Computed values

Calculations on triclinic C10H8N2S [P-1] (pressure: 4.5 GPa) with TM yield a theoretical bandgap of 2.8 eV.
Calculations on tetragonal Ga2CuAsS2 [I-4m2] with r2SCANh yield a theoretical bandgap of 1.0 eV.
With GGA-PBEsol, we obtain for orthorhombic cesium magnesium cadmium phosphide CsMg3CdP3 [Pmm2] a theoretical bandgap of 1.2 eV.
Calculations on monoclinic vanadium rhenium telluride VReTe4 [Cm] (pressure: 4 GPa) with HSE06+D3(BJ) yield a theoretical bandgap of 0.0 eV.